DFT results

Compound, Case, Method, Remark, Result
P6_3mc InN with a substitutional Si_In concentration of 8.9×10²⁰ cm⁻³ (2.78% of In sites), "without spin-orbit coupling, periodic arrangement of neutral dopant atoms, undoped bulk r2SCAN cell dimensions", LAK on r²SCAN geometries, not checked against measurements, "Fermi level position above the CBM (pristine host, same electron density, compensating jellium) 1.523 eV"
hydrogen-terminated germanium (110) with one Ge-H bond per top-layer atom, "etch step (*Ge)(*GeH)2GeF + HF(g) + HF(g) → (*GeH)2GeF2 + *GeH + HF(g) (HF breaking the Ge-Ge back bond, with a second HF as the proton's relay), cell area 1.36 nm²", transition-state theory on HSE06-D3(BJ)//r²SCAN+rVV10, r2SCAN+rVV10 missed its lab check on barriers; the relay never takes the proton, decadic logarithm of the barrier-crossing rate constant in s⁻¹ from the adsorbed state at 25 °C -20.1; decadic logarithm of the barrier-crossing rate constant in s⁻¹ from the adsorbed state at 250 °C -6.2; decadic logarithm of the barrier-crossing rate constant in s⁻¹ from the adsorbed state at 600 °C 1.1